First-principles data

r2SCAN run on TaCo4Au [F-43m], FM spin arrangement (remark: doubtful) finished: ΔE_f = -0.06 eV atom⁻¹
PBEsol run on Cs2H2SSe [P-1], P-1 ordering, 0% unlike pairs (remark: doubtful: a label or description may not fit the structure that was computed) finished: ΔE_f = -0.76 eV atom⁻¹
PBEsol run on BaScIn2O6 [R-3] finished: ΔE_f = -2.11 eV atom⁻¹
r2SCAN run on niobium gallium carbide [R3m] finished: ΔE_f = -0.63 eV atom⁻¹